DFT results

| Formula | Symmetry | Functional | G [GPa] | E [GPa] | Poisson's ratio σ | Calculated density [g cm⁻³] | Bulk modulus [GPa] | A^U |
|---|---|---|---|---|---|---|---|---|
| Ag6CoF12 | P-1 | r²SCAN+U | 14.2 | 39.8 | 0.40 | 5.70 | 64.7 | 0.36 |